| Crystal | Space group | Case | Method | Remark | Result |
|---|---|---|---|---|---|
| In₂SeS | P3m1 | - | HSE06+D3(BJ) | - | calculated widest band gap in the vicinity of the Fermi level 1.303 eV; calculated energy gap between occupied and unoccupied states 1.303 eV |
| 4H-Ge | - | point defect Be_{Ge} (site 2 of 2), 1 in 32 | DFT-PBEsol | - | calculated energy gap between occupied and unoccupied states 0.000 eV |
| MnNi₂Al₃ intermetallic | - | film with its surfaces parallel to the (110) planes, about 8 Å thick | DFT (LDA) | - | DOS within ~0.2 eV of EF 0.567 states/eV per atom; spin polarisation in the vicinity of the Fermi level -10.04 %; maximum site-projected spin moment 2.701 μB |
| monoclinic InVO4 | C2/m | Zr substituting for V (site 1 of 2), 1 in 4 | DFT-HSE06 | - | substitution energy E_sub 0.5 eV |
| Sc₂ZrN₂ (scandium zirconium nitride) | R3̄m | (112̄0) slab, 11.2 Å film | DFT-HSE06 | - | calculated VBM–CBM gap 0.0 eV |
| AgCuS | Pnma | (100) surface, 7.9 Å film | DFT-PBEsol | - | E_surf 0.7 J/m2 |
| TaTi₃Nb₁₀Pd₂ intermetallic | Pmmm | - | DFT-r2SCAN | - | DOS within ~0.4 eV of EF 1.321 states/eV per atom; ΔH_mix relative to Ta₂Nb₅Pd (I4/mmm) and Ti₂Nb₅Pd (I4/mmm) 1.847 meV/atom |
| V₃PO₇ | - | film with its surfaces parallel to the (112̄0) planes, about 8 Å thick (on the ordered crystal's own axes), with Mn for the outermost V | PBEsol+U | - | total magnetic moment per atom 0.7 μB/atom |
| Al₃In₂P₃Sb₂ | R3m | point defect Mg_{In} (next to 1 P and 3 Sb), 1 in 8 | DFT-r2SCAN | - | substitution energy E_sub -0.7 eV |
| Ga₂AgAsSeS | C222₁ | - | PET-OMat-S (machine-learned potential) | - | formation energy from the elements -0.4 eV/atom |
| LiInPb₂O₆ (lithium indium lead oxide) | R3 | point defect In_{Pb}⁰ (site 2 of 2), 30-atom cell | DFT-HSE06 | doubtful: a hybrid seldom loses a moment, so this one has probably kept a false state from its start | calculated widest band gap in the vicinity of the Fermi level 1.386 eV; calculated energy gap between occupied and unoccupied states 0.000 eV; cell spin magnetic moment 0.000 μB; maximum site-projected spin moment 0.140 μB |
| In₄P₃As | P3m1 | - | mBEEF | - | calculated widest band gap in the vicinity of the Fermi level 0.778 eV; calculated energy gap between occupied and unoccupied states 0.778 eV |